{"compound": "MoB2", "space_group": "Pmmn", "method": "r2SCAN", "Debye temperature from elastic constants [K]": 882.3, "experiment": "MoB2 (phase not stated): Debye temperature = 534 K (calorimetric, low temperature, acoustic modes only convention, low-temperature heat capacity)"}
{"compound": "Lu4PAsBiSb", "space_group": "P2/m", "method": "HSE06", "Debye temperature from elastic constants [K]": 260.9}
{"compound": "K6OPo2", "space_group": "P-3m1, #164", "method": "PBEsol", "Debye temperature from elastic constants [K]": 169.9}
{"compound": "KIrS2", "space_group": "R3m, #160", "method": "PBEsol", "Debye temperature from elastic constants [K]": 311.6}
{"compound": "marcasite FeS2", "space_group": "Pnnm", "system": "at 2 GPa", "method": "PBEsol", "Debye temperature from elastic constants [K]": 735.9, "experiment": "FeS2 (Pa-3) at ambient pressure: Debye temperature = 645 K (from Debye-type fit to thermal expansion)"}
{"compound": "Cu2GeSeTe2", "space_group": "Cmc2_1, #36", "method": "PET-OMat-S (machine-learned potential)", "Debye temperature from elastic constants [K]": 198.0}
{"compound": "ordered Mn2Ga0.5Al0.5", "space_group": "Cmmm, #65", "method": "PBEsol", "Debye temperature from elastic constants [K]": 588.6}
{"compound": "SrMg2PAs", "space_group": "P3m1, #156", "method": "PBEsol", "Debye temperature from elastic constants [K]": 391.8}